DFT results

| compound | symmetry | functional | DOS at E_F [per eV per atom] |
|---|---|---|---|
| SrAu₃In₄ | P4/mmm | r²SCAN | 0.37 |
| Sr₃Ca₂Ag₄ | C2/m | r²SCAN | 0.66 |
| Pt9In2Sb | P4/mmm | r²SCAN | 0.48 |
| La3CTe | P21/m | r2SCAN+rVV10 | 0.51 |